First-principles data

r2SCAN+U gives manganese chromium tungsten oxide (MnCr₂WO₈) [Cmmm, no. 65] a Mn-site μ_spin magnitude (incl. SOC) of 2.62 μB and a Cr-site μ_spin magnitude (incl. SOC) of 2.31 μB.